Calculated properties

Calculations on ordered Ca<sub>3</sub>Ga<sub>0.5</sub>Al<sub>0.5</sub> (100) (space group I4/mmm, no. 139) (7.9 Å film) with HSE06 hybrid DFT (remark: doubtful) yield a density of states within about 0.2 eV of the Fermi energy of 0.728 states/eV per atom.
Calculations on a free-standing 2D crystal of ordered InSbSe<sub>1.5</sub>Te<sub>1.5</sub> (space group P1, no. 1) (1 layer) with HISS yield a density of states within about 0.2 eV of the Fermi energy of 0.253 states/eV per atom.
Calculations on AgAuCa<sub>6</sub> (space group I4/mmm, no. 139) with optB88-vdW yield a density of states within about 0.2 eV of the Fermi energy of 0.936 states/eV per atom.
Calculations on Cu<sub>2</sub>Mg<sub>3</sub>PdY<sub>3</sub> (10-10) (space group P-62m, no. 189) (6.4 Å film) with vdW-DF2 yield a density of states within about 0.2 eV of the Fermi energy of 0.836 states/eV per atom.
Calculations on the (11-20) surface of CaPtP (space group P63/mmc) (6.0 Å film) with HSE06 hybrid DFT yield a density of states within about 0.2 eV of the Fermi energy of 0.799 states/eV per atom.
Calculations on the (010) surface of TiV2WN2 (space group Imm2) (8.4 Å film) with DFT (PBEsol) yield a density of states within about 0.2 eV of the Fermi energy of 0.898 states/eV per atom.
Calculations on CuPd<sub>2</sub>Sc (100) (space group I4/mmm, no. 139) (4.0 Å film) with HSEsol yield a density of states within about 0.2 eV of the Fermi energy of 0.407 states/eV per atom.
Calculations on Ge<sub>2</sub>La<sub>3</sub>Ni<sub>2</sub> (100) (space group Immm, no. 71) (8.5 Å film) with DFT (PBEsol) yield a density of states within about 0.2 eV of the Fermi energy of 0.914 states/eV per atom.
With DFT (PBEsol), we obtain for a (100)-oriented film of Au<sub>5</sub>Pd<sub>4</sub> (about 8 Å thick ({110} on the underlying cubic axes), with Zn for the outermost Au) a density of states within about 0.2 eV of the Fermi energy of 0.640 states/eV per atom.
Calculations on MgScCu2 (space group P63/mmc) with DFT (PBEsol) yield a density of states within about 0.2 eV of the Fermi energy of 0.724 states/eV per atom.
Calculations on a (001)-oriented film of BiScZr (about 8 Å thick (on the ordered crystal's own axes), with Hf for the outermost Sc) with optB88-vdW yield a density of states within about 0.2 eV of the Fermi energy of 1.074 states/eV per atom.
Calculations on Au<sub>3</sub>CuIn<sub>2</sub>Sn<sub>3</sub> (11-20) (space group P3m1, no. 156) (4.6 Å film) with HSE06 hybrid DFT (remark: doubtful) yield a density of states within about 0.2 eV of the Fermi energy of 0.367 states/eV per atom.
With GAM, we obtain for Yb3AuIn3Ge2 (space group P-62m) a density of states within about 0.2 eV of the Fermi energy of 0.355 states/eV per atom.
With HSE06 hybrid DFT, we obtain for the (001) surface of PtAu4Ag4 (space group I4/mmm) (4.1 Å film) (remark: doubtful: the k-mesh, or the interpolation on it, may be too coarse) a density of states within about 0.2 eV of the Fermi energy of 0.181 states/eV per atom.
With r2SCAN meta-GGA, we obtain for the (110) surface of YRhPdIn (space group F-43m) (7.0 Å film) a density of states within about 0.2 eV of the Fermi energy of 0.644 states/eV per atom.
With HSE06 hybrid DFT, we obtain for TaTi (100) (space group Cmmm, no. 65) (9.3 Å film) (remark: doubtful: the cells may differ in a second way, such as a distortion that only some of them made, so their differences needn't come from the stated change) a density of states within about 0.2 eV of the Fermi energy of 1.060 states/eV per atom.